Computed values

With PBEsol, we obtain for trigonal Cs2KYNb2O8 in P3m1 (remark: doubtful: the cell and its end members may not have kept one structure) an alloy formation enthalpy from the P-3m1 parent compounds K3YNb2O8 and Cs3YNb2O8 of -0.721 meV atom⁻¹. Calculations on trigonal CsK2YNb2O8 in P-3m1 with SevenNet-l3i5 (machine-learned potential) (remark: doubtful: the cell and its end members may not have kept one structure) yield an alloy formation enthalpy from the P-3m1 parent compounds K3YNb2O8 and Cs3YNb2O8 of -14.46 meV atom⁻¹.